Calculated properties

| formula | space group | case | functional | result |
|---|---|---|---|---|
| NiV2O6 | P-1 | - | r2SCAN+U+rVV10 | shear modulus μ 64 GPa; Young's modulus 162 GPa |
| Mn3Ni5 | P4/mmm | - | r2SCAN | shear modulus μ 97 GPa; Young's modulus 245 GPa |
| AuScO2 | P63/mmc | - | r2SCAN | shear modulus μ 44 GPa; Young's modulus 121 GPa |
| YHf3BN3 | Pm-3m | - | r2SCAN | volume per atom 12.8 Å³ per atom |
| Ca2Ni3Rh | R-3m | - | r2SCAN+rVV10 | E_form -0.23 eV per atom |
| KCu7In8S16 | I-4 | - | r2SCANh | volumetric mass density 4.48 g/cm^3; energy above the convex hull of competing phases 54 meV atom⁻¹ |
| HfNb5C6 | C2/m | beryllium interstitial | r2SCAN | interstitial beryllium binding energy -2.71 eV; ΔV_rel(Be_i) 8.9 Å^3; change in total magnetization of the cell upon insertion of one Be atom 0.00 μ_B |
| tetragonal CaWO4 | - | - | derived from HSE06, and from the study of self-trapping (r2SCAN, with the carrier's self-interaction removed), with any spin-orbit correction | theoretical self-trapped electron level above the VBM (any SOC correction included in the gap) 3.92 eV |
| perovskite-type CeRh3B (100) surface | - | - | r2SCAN+rVV10 | vacuum work function 3.33 eV |
| Ca2Ni3O8 | C2/m | - | r2SCAN+rVV10 | volume per atom 10.9 Å³ per atom |
| Bi4SiSe7 | P-3m1 | - | r2SCAN+rVV10 | volumetric mass density 7.11 g/cm^3; energy above the convex hull of competing phases 112 meV atom⁻¹; cohesive energy per atom 3.16 eV per atom |
| 4H-GaSe | - | arsenic-for-selenium substitution | the study of a defect (r2SCAN+rVV10, against HSE06's band edges) | E_f(defect) at EF = (EV + EC)/2 for the most favorable chemical potentials 0.45 eV |
| Fe3Pd8 (31-2) surface | C2/m | slab: large | learned potential, on a structure that it relaxed and DFT didn't | ΔE_O* (MLFF energy and relaxation, not DFT-relaxed) 0.086 eV |
| Na2NiH4 | I4/mmm | - | PBEsol | shear modulus μ 27 GPa; Young's modulus 67 GPa |
| FeCo4Ga | C2/m | (310) surface | RPBE | ΔE_O (RPBE) -0.034 eV |
| Pb2HfZrO6 | R3 | - | HSE06 | theoretical Eg (direct) 4.10 eV; theoretical band gap including spin-orbit coupling 3.81 eV |